DFT results

compound	system	theory	remark	result
polar orthorhombic Hf0.5Zr0.5O2 (space group 29) with cation-site Be at 3.12% and compensating O vacancies on 1.56% of the O sublattice	(001)-oriented film at 0% epitaxial strain, biaxial, one Zr16Hf15BeO63 special quasirandom structure, uniform switching in which polar layers become spacers and vice versa	r²SCAN+rVV10	not checked against measurements	ferroelectric switching barrier 49.7 meV per formula unit; E_reversed − E_initial (dopants fixed in place) 4.2 meV per formula unit; switched charge density along c divided by two (Ps) 47.7 μC cm⁻²
polar orthorhombic (Pca21) HfO2 with Al on 6.25% of the cation sites and Ta on 6.25% of the cation sites	(001) film, in-plane biaxial strain -2%, a single quasi-random Hf28Al2Ta2O64 configuration, best (lowest) unconstrained path found for reversing P in 32 f.u.	GGA-PBEsol	not checked against measurements; the path passes a structure below both polar states	ferroelectric switching barrier 34.7 meV per formula unit
polar orthorhombic (Pca21) ZrO2 with Sn on 6.25% of the cation sites	(001) film at +2% biaxial strain, one quasi-random Zr30Sn2O64 cell, uniform polarization reversal with oxygen crossing the cation planes, through Pbcm	HSE06 on r²SCAN+rVV10 geometries	not checked against measurements	ferroelectric switching barrier 192.9 meV per formula unit
polar orthorhombic Hf0.5Zr0.5O2 (space group 29) with cation-site Y at 12.5% and compensating O vacancies on 3.12% of the O sublattice	(001) film, in-plane biaxial strain -2%, a single quasi-random Hf14Zr14Y4O62 configuration, best (lowest) unconstrained path found for reversing P in 32 f.u.	HSE06 on r²SCAN+rVV10 geometries	not checked against measurements	ferroelectric switching barrier 53.7 meV per formula unit
wz-GaN:Ca,Hf with 16.7% Ca and 16.7% Hf as percentages of all cation sites	(0001) film, in-plane biaxial strain +2%, a single quasi-random Ga32Ca8Hf8N48 configuration, best (lowest) unconstrained path found for reversing P in 48 f.u.	GGA-PBEsol	not checked against measurements	ferroelectric switching barrier 57.2 meV per formula unit
wz-AlN:Zn,Zr with 16.7% Zn and 16.7% Zr as percentages of all cation sites	(0001) film, in-plane biaxial strain +2%, a single quasi-random Al32Zn8Zr8N48 configuration, best (lowest) unconstrained path found for reversing P in 48 f.u.	HSE06 on r²SCAN+rVV10 geometries	not checked against measurements	ferroelectric switching barrier 60.0 meV per formula unit
polar orthorhombic (Pca21) ZrO2 with Sc on 3.12% of the cation sites and H on 1.56% of the anion sites	stress-free, one quasi-random Zr31ScO63H cell, uniform polarization reversal with oxygen crossing the cation planes, through Pbcm	LDA	not checked against measurements	ferroelectric switching barrier 127.7 meV per formula unit; E_reversed − E_initial (dopants fixed in place) 0.0 meV per formula unit; switched charge density along c divided by two (Ps) 65.6 μC cm⁻²
wurtzite AlN with Zn on 8.33% of the cation sites and Ti on 8.33% of the cation sites	(0001) film at 0% biaxial strain, one quasi-random Al40Zn4Ti4N48 cell, uniform polarization reversal through the layered hexagonal structure	GGA-PBEsol	not checked against measurements	ferroelectric switching barrier 318.5 meV per formula unit; E_reversed − E_initial (dopants fixed in place) 3.1 meV per formula unit; switched charge density along c divided by two (Ps) 129.5 μC cm⁻²
polar orthorhombic Hf0.75Zr0.25O2 (space group 29) with cation-site Ga at 6.25% and compensating O vacancies on 1.56% of the O sublattice	zero stress, one Hf23Zr7Ga2O63 SQS supercell, best unconstrained minimum-energy path found for switching 32 f.u.	r²SCAN	not checked against measurements; the saddle is unconfirmed	ferroelectric switching barrier 30.3 meV per formula unit
wurtzite-structure BeO with 16.7% of its cation sites occupied by Zn	zero stress, one Be40Zn8O48 SQS supercell, best unconstrained minimum-energy path found for switching 48 f.u.	LDA	not checked against measurements	ferroelectric switching barrier 62.9 meV per formula unit
wz-AlN:Ca,Ti with 8.33% Ca and 8.33% Ti as percentages of all cation sites	(0001) film, in-plane biaxial strain 0%, a single quasi-random Al40Ca4Ti4N48 configuration, best (lowest) unconstrained path found for reversing P in 48 f.u.	LDA	not checked against measurements	ferroelectric switching barrier 81.7 meV per formula unit
Pca2₁ Hf0.75Zr0.25O2 with 3.12% Ti on the cation sites	unstressed, one Hf23Zr8TiO64 SQS, uniform polarization inversion, SA-type oxygen displacement across the cation planes, Pbcm structure on the path	HSE06 on r²SCAN+rVV10 geometries	not checked against measurements	ferroelectric switching barrier 181.4 meV per formula unit